Calculated properties

| formula | space group | system | method | remark | E<sub>form</sub> [eV] |
|---|---|---|---|---|---|
| Ag1 Al3 Y2 Zn4 | P-4m2 | neutral aluminum vacancy (4-fold site), supercell size: 30 atoms, reference: pure elements | PBEsol | doubtful | 1.38 |
| In1 Li1 Ni1 Zr1 | F-43m | neutral indium vacancy, supercell size: 32 atoms, reference: pure elements | r²SCAN | - | 4.47 |
| InGa3PAs3 | R3m | neutral As-on-P antisite, 32-atom cell, from the pure elements | LDA | doubtful: it includes the strain energy of another functional's geometry | -0.08 |
| B1 Ca3 Ir2 | C2/c | neutral boron vacancy, supercell size: 24 atoms, reference: pure elements | PBEsol | - | 1.30 |
| Fr1 In1 Tl2 | P2<sub>1</sub>/m | neutral thallium self-interstitial, supercell size: 32 atoms, reference: pure elements | HSE06 | doubtful: it includes the strain energy of another functional's geometry | 1.50 |
| N1 O3 Zr8 | C2/m | neutral zirconium vacancy (site 2 of 3), supercell size: 36 atoms, reference: pure elements | PBEsol | - | 2.94 |
| Al2 N1 Sc6 | Fm-3m | neutral interstitial hydrogen, supercell size: 36 atoms, reference: pure elements | MACE-MPA-0 (machine-learned potential) | - | -0.74 |
| La8AsSe4S3 | R-3m | neutral La vacancy (next to 1 As, 2 S and 3 Se), 32-atom cell, from the pure elements | PBEsol | - | 3.00 |
| Ag4 Ga1 Sn1 | C2/m | neutral silver vacancy (next to 7 Ag, 1 Ga and 4 Sn), supercell size: 24 atoms, reference: pure elements | PET-OMat-S (machine-learned potential) | - | 0.37 |
| Co1 S3 V1 | P2<sub>1</sub>/m | neutral sulfur vacancy (4-fold site), supercell size: 30 atoms, reference: pure elements | r2SCAN+rVV10 | doubtful | 1.95 |
| Ta1 Ti1 W2 | F-43m | neutral tungsten vacancy (next to 4 Ta and 4 W), supercell size: 32 atoms, reference: pure elements | HSE06 | doubtful: it includes the strain energy of another functional's geometry | 3.65 |
| ordered CdS<sub>0.25</sub>Se<sub>0.75</sub> | Pm | neutral selenium-on-cadmium antisite (site 5 of 8), supercell size: 32 atoms, reference: pure elements | r2SCAN+D3(BJ) | - | 3.41 |